First-principles data

| Formula | Symmetry | Method | net spin moment [μB/atom] |
|---|---|---|---|
| CsCu3Te2 | No. 164 | r2SCAN+rVV10 | 0.00 |